Calculated properties

| formula | space group | system | experiment | functional | calculated electronic band gap [eV] |
|---|---|---|---|---|---|
| AgCaSb | Pnma, no. 62 | - | - | PBEsol0 | 0.96 |
| Sn4S5 | I4/m | - | - | MS-B86bl | 0.00 |
| Pd3Te2 | R32, no. 155 | - | - | DFT-HSE06 | 0.00 |
| PdNiK4Te4 | C2/m, no. 12 | - | - | mTASK | 1.05 |
| (3 1 1) antifluorite Li2O surface | - | t_film = 18.0 Å | bulk Li2O (Fm-3m): band gap 8.0 eV (single crystal) | DFT-HSE06 | 3.96 |
| CoAuF6 | P-1, no. 2 | ultrathin sheet, thickness of 2 layers | - | HSE12 | 4.05 |
| SrMg2CrN4 | Pmn21 | (110) surface, 8.8 Å film | - | DFT-HSE06 | 2.32 |
| ZrSe | Cmcm | - | - | vdW-DF-cx | 0.00 |
| YSi2 | - | thin film exposing the (110) face, about 8 Å thick, with lanthanum in place of the outermost yttrium | - | HISS+SOC | 0.00 |
| SnAuScS4 | Imma, no. 74 | - | - | DFT-HSE06 | 0.72 |
| (1 0 0) Sn2Ga2In3 surface | C2/m, no. 12 | t_film = 5.1 Å | - | DFT-HSE06 | 0.00 |
| Ni2Co3Fe2 | - | thin film exposing the (100) face, about 8 Å thick, orientation given in the ordered crystal's axes, with copper in place of the outermost iron | - | DFT-HSE06 | 0.00 |
| Ni6SiS2 | I4mm | (100) surface, 3.5 Å film | - | SG4 | 0.00 |
| Cr2NbTaHf2N6 | C2, no. 5 | - | - | HISS | 0.00 |
| (1 0 0) Rh2Ti surface | Cmmm, no. 65 | t_film = 7.6 Å | - | r2SCAN+SOC | 0.00 |
| Ba3FeC4 | P-1 | - | - | DFT-HSE06 | 0.00 |